Calculated properties

Formula & Symmetry & Case & Method & Remark & Result \\
\hline
barium mercury germanide BaHgGe & P6$_3$/mmc, hexagonal & - & DFT-HSE06 & doubtful: it includes the strain energy of another functional's geometry & formation enthalpy -0.58 eV/atom \\
lanthanum rhodium indium silicide LaRhIn$_4$Si$_2$ & P4/mmm, tetragonal & - & DFT-PBEsol & without LO-TO splitting & top zone-centre optical mode 480 cm^-1 \\
YCuF6 & R-3m & - & LDA+U & doubtful & electron effective mass 0.96 mₑ \\
SrHOCl & C2/m, monoclinic & - & DFT-HSE06 & - & calculated band gap 6.42 eV \\
iron aluminum silicide Fe$_{14}$AlSi & Cmmm, orthorhombic & - & WC & - & net magnetization 1.59 μB/atom \\
magnesium cadmium telluride MgCd$_2$Te$_3$ & C2, monoclinic & +1.5% [100]/[010] shear strain & DFT-PBEsol & - & mean nearest-neighbor separation 2.822 Å; shortest Te–neighbor distance in the first coordination shell 2.811 Å; longest Te–neighbour distance in the first coordination sphere 2.839 Å \\
Zr$_4$PtIn$_2$Ga intermetallic & I4/mmm, tetragonal & - & r2SCAN+SOC & - & calculated band gap 0.00 eV \\
platinum nickel silicide PtNi$_7$Si$_8$ & Cm, monoclinic & - & revTPSS & doubtful: it includes the strain energy of another functional's geometry & formation enthalpy -0.59 eV/atom \\